{"formula": "HfIrGa₅", "sg": "P4/mmm", "xc": "DFT-r2SCAN", "heat of formation [eV atom⁻¹]": -0.44}
{"formula": "Zn₇AuTa₁₆O₄₈", "sg": "C2/m", "xc": "r²SCANh", "ρ [g/cm^3]": 8.64, "ΔE vs. competing phases [meV/atom]": 29}
{"formula": "ZnBeTe₂", "sg": "Pna2₁", "xc": "HSE06+D3", "mean atomic volume [Å³ per atom]": 24.2}
{"formula": "NaIrSeS", "sg": "P3m1", "xc": "DFT-HSE06", "theoretical bandgap [eV]": 2.01}
{"formula": "tetragonal zircon BiVO4", "sg": "I41/amd", "xc": "DFT-HSE06", "theoretical bandgap [eV]": 3.87}
{"formula": "BaCuGe(010)", "sg": "C2/m", "xc": "DFT-r2SCAN", "work function [eV]": 1.68}
{"formula": "Be3ScN3", "sg": "P63/mmc", "xc": "DFT-HSE06", "theoretical direct band gap [eV]": 3.63}
{"formula": "Cu₂SbS", "sg": "P-3m1", "xc": "DFT-r2SCAN", "theoretical bandgap [eV]": 0.00}